Simulation summary

RPBE//r2SCAN+rVV10 predicts that the reaction O-H* + GaMe3 → O-GaMe2* + CH4 (first ligand exchange) on α-cristobalite SiO2(101) with single silanols (one OH per surface Si) at 4.9 per nm² (lateral cell area of 1.63 nm²) (remark: r2SCAN+rVV10 missed its lab check on barriers) has an activation energy from the adsorbed state of 0.72 eV, an ETS − E(separated reactants) of 0.80 eV, a reverse barrier from the adsorbed products of 1.64 eV and an energetic span of the reaction path, desorption included (largest rise from any state to a later one) of 0.80 eV.